DFT results

crystal; symmetry; case; theory; remark; result
TiRh2Ge2; I4/mmm; +3% biaxial strain in the (001) plane, other dimensions held; r2SCAN meta-GGA; -; "electronic density of states near the Fermi level (within about 0.2 eV) 0.654 states/eV per atom; E_strain 30.50 meV atom⁻¹; average in-plane stress (σ_xx + σ_yy)/2 (tensile > 0) 9.490 GPa"
W2IrRu; P4/mmm; -; DFT (PBEsol); -; "electronic density of states near the Fermi level (within about 0.2 eV) 0.755 states/eV per atom; average Fermi velocity 5.639 10⁵ m/s; G_H 174.6 GPa; E_VRH 448.4 GPa; c11 660.2 GPa; c12 120.6 GPa"
L1₂-ordered Pd3Ag; -; -; PBEsol+SOC; -; electronic density of states near the Fermi level (within about 0.2 eV) 1.042 states/eV per atom
LaAgSi; #109; -; TASK; -; electronic density of states near the Fermi level (within about 0.2 eV) 0.459 states/eV per atom
BaSrF2; #166; (0001) plane strained biaxially by +3%, remaining dimensions unchanged; r2SCAN+SOC; -; "electronic density of states near the Fermi level (within about 0.2 eV) 0.233 states/eV per atom; average Fermi velocity 2.778 10⁵ m/s; E_strain 12.85 meV atom⁻¹; average in-plane stress (σ_xx + σ_yy)/2 (tensile > 0) 2.243 GPa"
Sn2PtTe6; #164; -; LDA (VWN); doubtful; electronic density of states near the Fermi level (within about 0.2 eV) 0.413 states/eV per atom
Pt4Cu; I4/mmm; -; r2SCAN+SOC; -; electronic density of states near the Fermi level (within about 0.2 eV) 1.318 states/eV per atom
SnSi8C; #160; -; DFT (PBEsol); -; electronic density of states near the Fermi level (within about 0.2 eV) 0.114 states/eV per atom
Ti3Ni2Ga; #123; -; r2SCAN meta-GGA; -; "electronic density of states near the Fermi level (within about 0.2 eV) 0.997 states/eV per atom; isotropically averaged Drude plasma energy 4.005 eV; ħω_p,ab 4.287 eV; c-axis Drude plasma frequency 3.368 eV; ρ × λ (directional average) 9.701 10⁻¹⁶ Ω m²; in-plane ρ_0 × λ (⊥ c) 8.277 10⁻¹⁶ Ω m²"
Fe2P-type CoNiP; -; -; SCAN+rVV10; -; electronic density of states near the Fermi level (within about 0.2 eV) 0.526 states/eV per atom
V2Ru5Ir; #38; -; r2SCAN+D3(BJ)-ATM; -; electronic density of states near the Fermi level (within about 0.2 eV) 1.294 states/eV per atom
CoGeSi; #216; -; N12; -; "electronic density of states near the Fermi level (within about 0.2 eV) 0.425 states/eV per atom; average Fermi velocity 6.569 10⁵ m/s; G_H 49.97 GPa; E_VRH 136.0 GPa; c11 217.4 GPa; c12 135.4 GPa"
TiS (titanium(II) sulfide); #187; shear strain of +1.5% between the [1-100] and [0001] directions; GFN1-xTB (tight binding); -; "electronic density of states near the Fermi level (within about 0.2 eV) 2.173 states/eV per atom; average Fermi velocity 0.590 10⁵ m/s; E_strain 0.579 meV atom⁻¹; σ_shear 0.705 GPa"
FePdCu2; #99; +2% axial strain in the [100] direction; DFT-LDA; -; "electronic density of states near the Fermi level (within about 0.2 eV) 0.664 states/eV per atom; average Fermi velocity 3.850 10⁵ m/s; electron spin polarization in an energy window around E_F -48.17 %; max. atomic spin moment m_s 2.681 μ_B"
TiWP2; #164; -; PBEsol+SOC; -; "electronic density of states near the Fermi level (within about 0.2 eV) 0.380 states/eV per atom; average Fermi velocity 2.993 10⁵ m/s"
PtInF6; #12; -; r2SCAN meta-GGA; doubtful: the average over energy may be far from the value at the Fermi level itself, and can even change the other way; electronic density of states near the Fermi level (within about 0.2 eV) 0.625 states/eV per atom